Compound & System & Functional & Remark & ⁶⁷Zn quadrupolar coupling constant C_Q [MHz] \\
\hline
amorphous InGaZnO$_4$ generated with a cooling rate of 270 K/ps & Zn atom (bonded to 4 O at 1.87 to 2.12 Å), no defects, quench #6 & LAK on r2SCAN geometries & such values missed their lab check; a learned potential made the glass; the sign means little, as η is near 1 & -31.7 \\